Computed values

* Ti6Bi2N, film with its surfaces parallel to the (0001) planes, ~14 Å thick, indexed on the ordered crystal's axes, outermost Bi replaced by Sb: r2SCAN meta-GGA (remark: doubtful) vacuum work function 3.91 eV